Calculated properties

[r2SCAN ΔSCF] a-InGaZnO4 (low density, 5.53 g/cc), in the absence of defects (remark: such values missed their lab check; a learned potential made the glass): change in the mean binding-energy difference O 1s less In 3d (relative to crystalline In2O3, highest of 8 quenched samples) = 0.26 eV, between-sample variability (1 s.d.) of the shift in the mean O 1s binding energy referenced to In 3d, for 8 quenched samples = 0.10 eV, change in the mean binding-energy difference O 1s less Zn 2p (relative to crystalline ZnO, mean over 8 quenched samples) = -0.31 eV, change in the mean binding-energy difference O 1s less Zn 2p (relative to crystalline ZnO, lowest of 8 quenched samples) = -0.45 eV, change in the mean binding-energy difference O 1s less Zn 2p (relative to crystalline ZnO, highest of 8 quenched samples) = -0.12 eV, between-sample variability (1 s.d.) of the shift in the mean O 1s binding energy referenced to Zn 2p, for 8 quenched samples = 0.11 eV